GeSi3O8 [Pmmm], +1.5% shear strain between [001] and [100]
functional: GGA-PBEsol
avg. NN distance r$_{NN}$: 1.783 Å
minimum first-shell distance around O: 1.761 Å
maximum distance from O to its first-shell neighbors: 1.892 Å

WMoAl$_{10}$ [P312, trigonal], under biaxial strain of +2% in the (0001) plane, other dimensions fixed
functional: GGA-PBE
avg. NN distance r$_{NN}$: 2.770 Å
minimum first-shell distance around Al: 2.763 Å
maximum distance from Al to its first-shell neighbors: 2.955 Å

Ta$_{6}$ZrSiC$_{4}$ [P$\bar{6}$m2, hexagonal], same cell size and shape as Ta$_{6}$AlSiC$_{4}$
functional: GGA-PBE
avg. NN distance r$_{NN}$: 2.290 Å
mean distance d$_{avg}$ of the 12 nearest atoms from the Zr site: 3.092 Å

ScGaN$_{2}$ [P$\bar{4}$m2, tetragonal], same cell size and shape as InGaN$_{2}$
functional: GGA-PBEsol
avg. NN distance r$_{NN}$: 2.031 Å
mean distance d$_{avg}$ of the 4 nearest atoms from the Sc site: 2.092 Å

Mn$_{2}$PdSSe$_{2}$ [P3m1, trigonal], same cell size and shape as Mn$_{2}$NiSSe$_{2}$
functional: GGA-PBEsol
avg. NN distance r$_{NN}$: 2.455 Å
mean distance d$_{avg}$ of the 3 nearest atoms from the Pd site: 2.444 Å

ScZrVMn [Pmmm, orthorhombic], [100], [010] shear strain component = +6.75%
functional: GGA-PBEsol
remark: not the ground state
avg. NN distance r$_{NN}$: 2.683 Å
minimum first-shell distance around Mn: 2.683 Å
maximum distance from Mn to its first-shell neighbors: 2.861 Å

V2NbTa2C5 [Immm], +2.4% uniaxial strain along [010], other dimensions held
functional: GGA-PBE
avg. NN distance r$_{NN}$: 2.170 Å
minimum first-shell distance around V: 2.149 Å
maximum distance from V to its first-shell neighbors: 2.245 Å

Li2Pd3SC8 [R-3m], on the lattice of Li2Pd3SO8
functional: GGA-PBE
avg. NN distance r$_{NN}$: 1.941 Å
average distance from the C site to its first coordination shell: 1.965 Å

ZrSSe, 2D slab, both in-plane lattice constants changed by +1.5%
functional: r²SCAN
avg. NN distance r$_{NN}$: 2.624 Å
out-of-plane distance between the outermost atoms: 2.942 Å
minimum first-shell distance around Zr: 2.580 Å
maximum distance from Zr to its first-shell neighbors: 2.713 Å

PtPdSe$_{2}$S$_{2}$ [P$\bar{1}$, triclinic], [001] axis strained by -3%, remaining dimensions unchanged
functional: rev-vdW-DF2
avg. NN distance r$_{NN}$: 2.306 Å
minimum first-shell distance around S: 2.126 Å
maximum distance from S to its first-shell neighbors: 2.366 Å

Li$_{2}$PtO$_{2}$ [Immm, orthorhombic], same cell size and shape as Li$_{2}$NiO$_{2}$
functional: GGA-PBEsol
avg. NN distance r$_{NN}$: 1.920 Å
mean distance d$_{avg}$ of the 4 nearest atoms from the Pt site: 1.993 Å

AuInSTe [I2$_{1}$2$_{1}$2$_{1}$, orthorhombic], same cell size and shape as AgInSTe
functional: GGA-PBEsol
avg. NN distance r$_{NN}$: 2.564 Å
mean distance d$_{avg}$ of the 4 nearest atoms from the Au site: 2.610 Å

YLuO$_{3}$ [R3c, rhombohedral], [11$\bar{2}$0] axis strained by +1.5%, remaining dimensions unchanged
functional: GGA-PBEsol
avg. NN distance r$_{NN}$: 2.195 Å
minimum first-shell distance around Lu: 2.183 Å
maximum distance from Lu to its first-shell neighbors: 2.301 Å

Mo4S7Se [Pm], +2.25% uniaxial strain along [010], other dimensions held
functional: PBE+D3(BJ)
avg. NN distance r$_{NN}$: 2.407 Å
minimum first-shell distance around Se: 2.521 Å
maximum distance from Se to its first-shell neighbors: 2.531 Å

Rb$_{3}$As$_{5}$O$_{9}$ [P31m, trigonal], same cell size and shape as Cs$_{3}$As$_{5}$O$_{9}$
functional: GGA-PBEsol
avg. NN distance r$_{NN}$: 1.943 Å
mean distance d$_{avg}$ of the 7 nearest atoms from the Rb site: 3.141 Å

Cu$_{2}$AlGaS$_{4}$ [I$\bar{4}$, tetragonal], under biaxial strain of -3% in the (001) plane, other dimensions fixed
functional: GGA-PBE
avg. NN distance r$_{NN}$: 2.257 Å
minimum first-shell distance around Ga: 2.280 Å
maximum distance from Ga to its first-shell neighbors: 2.280 Å

Y3ScIn2N6 [Pmmm], +3% biaxial strain in the (001) plane, other dimensions held
functional: r²SCAN
avg. NN distance r$_{NN}$: 2.411 Å
minimum first-shell distance around N: 2.354 Å
maximum distance from N to its first-shell neighbors: 2.474 Å

KRbCo2O3 [R-3m], on the lattice of KRbSn2O3
functional: GGA-PBEsol
avg. NN distance r$_{NN}$: 2.101 Å
mean distance d$_{avg}$ of the 3 nearest atoms from the Co site: 1.780 Å

Ir$_{4}$GeSi$_{3}$ [R3, rhombohedral], same cell size and shape as Co$_{4}$GeSi$_{3}$
functional: GGA-PBEsol
avg. NN distance r$_{NN}$: 2.331 Å
mean distance d$_{avg}$ of the 13 nearest atoms from the Ir site: 2.547 Å

Au$_{3}$InBi$_{4}$ [P$\bar{3}$m1, trigonal], same cell size and shape as Au$_{3}$InSn$_{4}$
functional: GGA-PBEsol
avg. NN distance r$_{NN}$: 2.858 Å
average distance from the Bi site to its first coordination shell: 3.003 Å

wurtzite GaP, under biaxial strain of -1.5% in the (0001) plane, other dimensions fixed
functional: GGA-PBE
avg. NN distance r$_{NN}$: 2.356 Å
minimum first-shell distance around Ga: 2.356 Å
maximum distance from Ga to its first-shell neighbors: 2.379 Å

PbCdSeTe [R3m, rhombohedral], same cell size and shape as PbZnSeTe
functional: rVV10
avg. NN distance r$_{NN}$: 2.799 Å
mean distance d$_{avg}$ of the 4 nearest atoms from the Cd site: 2.788 Å

In$_{2}$GaAs$_{3}$ [P3m1, trigonal], same cell size and shape as In$_{2}$GaP$_{3}$
functional: GGA-PBE
avg. NN distance r$_{NN}$: 2.486 Å
mean distance d$_{avg}$ of the 4 nearest atoms from the As site: 2.520 Å

Co$_{4}$HfZrSi$_{4}$ [P4/mmm, tetragonal], [110] axis strained by +3.6%, remaining dimensions unchanged
functional: r²SCAN
avg. NN distance r$_{NN}$: 2.367 Å
minimum first-shell distance around Hf: 2.872 Å
maximum distance from Hf to its first-shell neighbors: 3.031 Å